{"compound": "monoclinic Ta₂Cr₂C₃ (tantalum chromium carbide)", "space_group": "C2/m, No. 12", "system": "neutral chromium vacancy defect, chromium-rich environment", "method": "DFT-r2SCAN", "formation enthalpy [eV]": 2.6}
{"compound": "tetragonal AgMnLa₂As₂O₂", "space_group": "P4̄m2, No. 115", "system": "neutral lanthanum vacancy defect, lanthanum-rich environment", "method": "DFT-r2SCAN", "formation enthalpy [eV]": 8.2}
{"compound": "B2 GaNi", "space_group": "Pm3̄m, No. 221", "system": "neutral gallium vacancy defect, gallium-rich environment", "method": "DFT-r2SCAN", "remark": "ends as Ni on Ga's site beside a vacancy of Ni", "formation enthalpy [eV]": 0.6}
{"compound": "orthorhombic Y₂Cu₂O₅ (yttrium copper oxide)", "space_group": "Pna2₁, No. 33", "system": "neutral yttrium vacancy defect, lattice site 4a (0.21 0.22 0.33), μ_Y at the Y-rich limit", "method": "DFT-r2SCAN", "formation enthalpy [eV]": 11.1}
{"compound": "BaInAlTe4", "space_group": "P4/nbm", "system": "neutral Al vacancy, Al-rich", "method": "r²SCAN+rVV10", "formation enthalpy [eV]": 3.6}
{"compound": "downeyite (selenious anhydride)", "system": "neutral selenium vacancy defect, selenium-rich environment", "method": "r²SCAN+rVV10", "formation enthalpy [eV]": 4.4}
{"compound": "tetragonal InGaSb₂ (indium gallium antimonide)", "space_group": "I4̄2d, No. 122", "system": "neutral antimony vacancy defect, antimony-rich environment", "method": "r²SCAN+rVV10", "formation enthalpy [eV]": 2.9}
{"compound": "Sc2W3O12", "space_group": "Pbcn", "system": "neutral W vacancy, site 4c at 0 0.98 0.25, W-rich", "method": "DFT-r2SCAN", "formation enthalpy [eV]": 13.0}
{"compound": "A15 SnZr₃", "system": "neutral zirconium vacancy defect, zirconium-rich environment", "method": "DFT-r2SCAN", "formation enthalpy [eV]": 1.7}
{"compound": "M-gadolinium orthotantalate", "system": "neutral gadolinium vacancy defect, gadolinium-rich environment", "method": "DFT-r2SCAN", "formation enthalpy [eV]": 15.0}
{"compound": "monoclinic GaAl₃N₄ (gallium aluminum nitride)", "space_group": "Pm, No. 6", "system": "neutral nitrogen vacancy defect, Wyck. 1b, frac. coords. 0.87 0.5 0.83, N-rich environment", "method": "DFT-r2SCAN", "formation enthalpy [eV]": 5.2}
{"compound": "hcp rhenium", "system": "neutral lattice vacancy, rhenium-rich environment", "method": "DFT-r2SCAN", "formation enthalpy [eV]": 3.3}
{"compound": "YCu4In", "space_group": "F-43m", "system": "neutral Y vacancy, Y-rich", "method": "DFT-r2SCAN", "formation enthalpy [eV]": 2.7}
{"compound": "tetragonal ZrLa₂N₂Se₂", "space_group": "I4/mmm, No. 139", "system": "neutral selenium vacancy defect, selenium-rich environment", "method": "DFT-r2SCAN", "remark": "Another defect let the crystal relax to a form that is 4 meV per atom lower, so the crystal is unstable at 0 K", "formation enthalpy [eV]": 3.8}
{"compound": "LaNi2Si2", "space_group": "I4/mmm", "system": "neutral La vacancy, La-rich", "method": "DFT-r2SCAN", "formation enthalpy [eV]": 4.7}
{"compound": "monoclinic InAgSeS", "space_group": "Cc, No. 9", "system": "neutral selenium vacancy defect, selenium-rich environment", "method": "r²SCAN+rVV10", "formation enthalpy [eV]": 2.1}
{"compound": "hexagonal LaPt₅ intermetallic", "space_group": "P6/mmm, No. 191", "system": "neutral platinum vacancy defect, Wyckoff position 2c at (1/3, 2/3, 0), Pt-rich limit", "method": "DFT-r2SCAN", "formation enthalpy [eV]": 1.1}
{"compound": "GdPtP", "space_group": "P-6m2", "system": "neutral Gd vacancy, Gd-rich", "method": "DFT-r2SCAN", "formation enthalpy [eV]": 4.6}
{"compound": "cubic Au₂HfAl intermetallic", "space_group": "Fm3̄m, No. 225", "system": "neutral gold vacancy defect, gold-rich environment", "method": "DFT-r2SCAN", "formation enthalpy [eV]": 0.8}
{"compound": "orthorhombic Hf₃Co₂Si₃ (hafnium cobalt silicide)", "space_group": "Cmcm, No. 63", "system": "neutral silicon vacancy defect, Wyckoff site 8f, x = 0, y = 0.11, z = 0.04, Si-rich chemical potential", "method": "DFT-r2SCAN", "formation enthalpy [eV]": 3.4}
{"compound": "rhombohedral Al₄CdP₄Se", "space_group": "R3m, No. 160", "system": "neutral phosphorus vacancy defect, lattice site 3a (0 0 0.05), μ_P at the P-rich limit", "method": "DFT-r2SCAN", "formation enthalpy [eV]": 4.0}
{"compound": "cubic Ni₃Sb₄O₆F₆", "space_group": "I4̄3m, No. 217", "system": "neutral oxygen vacancy defect, oxygen-rich environment", "method": "r²SCAN+U", "formation enthalpy [eV]": 3.9}
{"compound": "rhombohedral Sr₄IrO₆ (strontium iridium oxide)", "space_group": "R3̄c, No. 167", "system": "neutral oxygen vacancy defect, oxygen-rich environment", "method": "DFT-r2SCAN", "formation enthalpy [eV]": 4.2}
{"compound": "hexagonal barium aluminum borate difluoride", "space_group": "P6̄2c, No. 190", "system": "neutral fluorine vacancy defect, fluorine-rich environment", "method": "DFT-r2SCAN", "formation enthalpy [eV]": 6.8}